Computed values

Cu2GeSSe2 (No. 44) by mBEEF (remark: doubtful: it includes the strain energy of another functional's geometry) -> formation energy per atom -0.24 eV per atom